Calculated properties

Ca3La2Ir2 (C2/m)
functional: r2SCAN
abs(C_Q) for Ir: 426 MHz
maximum iridium nuclear quadrupole resonance (NQR) frequency: 218 MHz

amorphous Ti₀.₉Sc₀.₁O₁.₉₅/1L MoTe₂
functional: r2SCAN with hybrid band edges
remark: a learned potential made the glass; this method failed its lab check
ΔE_c (Ti₀.₉Sc₀.₁O₁.₉₅ relative to MoTe₂): 0.101 eV

Ca₅SbP₂ (I4/mcm, No. 140)
functional: r2SCAN+rVV10 shifted to the HSE06 gap
calculated absorption edge offset above E_g: 0.39 eV
lowest photon energy with direct absorption coefficient α_dir ≥ 10 μm⁻¹: 1.45 eV
ideal solar conversion efficiency of a 0.5 micron thick PV cell without phonon-assisted absorption: 18.9 %

Sr₂MgUO₆ (P2₁/c, No. 14), Mg vacancy (V_{Mg})
functional: HSE06
transition level (2+/4+) above E_v: 0.03 eV
transition level (2+/4+) below E_c: 4.00 eV
double donor level (+/2+) above E_v: 0.80 eV
double donor level (+/2+) below E_c: 3.24 eV
donor level (0/+) above E_v: 0.90 eV
donor level (0/+) below E_c: 3.14 eV

hexagonal CuS(0001) grown on tetragonal InGaAs₂(100) [zincblende (110)]
functional: r2SCAN+rVV10
remark: this method failed a lab check: work of separation
interface separation energy: 0.47 J m-2

Sc₃Zr₃MnTe₂ (P6̄2m, No. 189)
functional: r2SCAN
elastic modulus c33: 88.0 GPa

ZrCoRhGa (F4̄3m, No. 216)
functional: r2SCAN+SOC
orbital contribution to the Rh magnetic moment with spins oriented along the c axis: 0.015 μ_B

beta-iron tetraphosphide
functional: r2SCAN+SOC
remark: The undoped crystal's own electrons and holes change the coefficient by 10 μV/K or more up to 10¹⁸ per cm³ at 900 K, and the second set's often at heavier doping and lower temperature too. Those values hang on the gap, and on giving electrons and holes the same relaxation time. r2SCAN usually makes a gap too narrow
undoped Seebeck coefficient at 600 K: -68 μV/K

TiNiRhSn (I4̄m2, No. 119)
functional: r2SCAN+SOC
MAE/V: 0.26 MJ/m³
magnetocrystalline anisotropy energy: 0.098 meV per magnetic atom
anisotropy field: 3.3 T
dimensionless magnetic hardness (κ): 2.86
theoretical maximum energy product: 8 kJ/m³

Rh₅Ir₄ (I4/mmm, No. 139)
functional: r2SCAN
electric field gradient V_zz at Ir: -0.73 ×10²¹ V/m²
EFG asymmetry parameter η at the Ir site: 0.42
abs(C_Q) for Ir: 14.5 MHz
maximum iridium nuclear quadrupole resonance (NQR) frequency: 7.45 MHz

Y6WO12 (R-3), N on O's site, site 18f at 0.04 0.18 0.89, in the growth that favours it most
functional: r2SCAN with HSE06 band edges
formation energy (E_F = E_g/2): 1.76 eV

rhombohedral GeTe(112̄0) on a monoclinic Cu₂SiS₃(010) substrate
functional: r2SCAN+rVV10 with HSE06 band edges
remark: this method missed its lab check
ΔE_v (GeTe relative to Cu₂SiS₃): 0.61 eV

Ir2Al2Si (P-3m1)
functional: r2SCAN
electric field gradient V_zz at Ir: -6.15 ×10²¹ V/m²
EFG asymmetry parameter η at the Ir site: 0.00
abs(C_Q) for Ir: 121 MHz
maximum iridium nuclear quadrupole resonance (NQR) frequency: 60.6 MHz

ScRuIrGa (Pmmm)
functional: r2SCAN
electric field gradient V_zz at Ir: 15.4 ×10²¹ V/m²
EFG asymmetry parameter η at the Ir site: 1
abs(C_Q) for Ir: 305 MHz
maximum iridium nuclear quadrupole resonance (NQR) frequency: 176 MHz

Na₄PbO₄ (sodium orthoplumbate) (P1̄, No. 2), Mn dopant on a Pb site (Mn_{Pb})
functional: r2SCAN with HSE06 band edges
remark: further charges may be stable
classical electron capture barrier for charge state +2: 0.60 eV

C₂₂H₈F₈ (P1̄, No. 2), O dopant on a F site (O_{F}), 2i position, fractional coordinates 0.24, 0.8, 0.23
functional: r2SCAN+rVV10 with HSE06 band edges
zero-phonon transition energy for hole capture by the q = -1 defect: 1.76 eV
reorganization energy for hole capture by the q = -1 defect: 0.20 eV
average phonon energy for hole capture in charge state -1: 139 meV
emission maximum assuming radiative hole capture by a center of charge -1: 1.55 eV
emission FWHM at room temperature for hole capture in charge state -1: 0.40 eV

Pt₃AuB (C2/m, No. 12)
functional: r2SCAN
electric field gradient V_zz at Au: 11.8 ×10²¹ V/m²
EFG asymmetry parameter η at the Au site: 0.39
abs(C_Q) for Au: 156 MHz
maximum gold nuclear quadrupole resonance (NQR) frequency: 80.2 MHz
electric field gradient V_zz at B: -0.36 ×10²¹ V/m²

CoMn₂Se₄ (C2/m, No. 12)
functional: r2SCAN+SOC
orbital contribution to the Co magnetic moment with spins oriented along [0.39 0 1]: 0.055 μ_B
orbital contribution to the Mn magnetic moment with spins oriented along [0.39 0 1]: 0.023 μ_B
Mn orbital magnetic moment (spin quantization axis along b): 0.024 μ_B

Ba2AgGa (R3m)
functional: r2SCAN+rVV10
electric field gradient V_zz at Ga: 5.21 ×10²¹ V/m²
EFG asymmetry parameter η at the Ga site: 0.00
abs(C_Q) for Ga: 21.6 MHz
maximum gallium nuclear quadrupole resonance (NQR) frequency: 10.8 MHz

Ag₂MoI₄O₁₄ (C2/c, No. 15), based on the r2SCAN crystal structure
functional: G0W0 from PBE
calculated band-gap energy: 3.88 eV

CdAl₄As₄S (R3m, No. 160), holes in the valence band
functional: HSE06+SOC
maximum S²σ/τ at 600 K: 15 ×10¹⁰ W/(m K² s)
maximum S²σ/τ at 900 K: 32 ×10¹⁰ W/(m K² s)

Ta₅NbPt₂ (P4̄m2, No. 115)
functional: r2SCAN
electric field gradient V_zz at Pt: 1.67 ×10²¹ V/m²
EFG asymmetry parameter η at the Pt site: 0.74

MnCo₃Ge₂ (P3̄m1, No. 164)
functional: r2SCAN
bulk elastic modulus: 183 GPa

W₇₃Ni₂₇ metallic glass
functional: r2SCAN
remark: a learned potential made the glass
Young modulus: 181.346 GPa